First-principles data

crystal & case & method & remark & Arrhenius activation energy of molecular desorption (400 °C) [eV] & log10 of the rate constant of molecular desorption in s⁻¹ (250 °C) & log10 of the rate constant of molecular desorption in s⁻¹ (400 °C) & log10 of the rate constant of molecular desorption in s⁻¹ (550 °C) \\
\hline
amorphous SiO2 with 4.1 OH per nm² & MoCl5 adsorbed on a full inhibitor layer of (tert-butyl)(dimethylamino)dimethylsilane (bound by SiMe2(tBu)(NMe2) + H* → SiC6H15* + C2H7N; 2.1 per nm²), 1.45 nm² cell & transition-state theory on optB88-vdW//r2SCAN+rVV10 & not checked against measurements; one patch of a glass that a learned potential made; the slab has a lower form; with estimated vibrations & 0.81 & 8.7 & 10.5 & 11.6 \\